Calculated properties

At the one-shot HSE06 on r2SCAN+rVV10 orbitals and geometries level, a free-standing (101) film of 6 cation layers cut from tetragonal (P42/nmc) ZrO2 (indexed on a 3.6 × 3.6 × 5.2 Å cell, with 2 H2O taken up on each face, doped with 2 Y for Zr and 1 O vacancy per 45 Å² cell, dopants in the outermost cation layer) (remark: not checked against measurements) shows an energy to dissolve bixbyite Y2O3 in the host and precipitate monoclinic ZrO2 of -0.631 eV per Y.